First-principles data

r2SCAN+rVV10 gives Ta(NtBu)(NEt2)3 adsorbed on Si(100)-(2×1), with one Cl on each dimer atom (not dissociated, surface concentration 0.42E14 cm-2) (remark: the gap nearly closes, so it's sensitive to the cell and method) a shortest nonbonded H···Cl distance between adsorbate H and surface Cl of 2.76 Å and a largest change in Ta-N bond length on adsorption of 0.010 Å.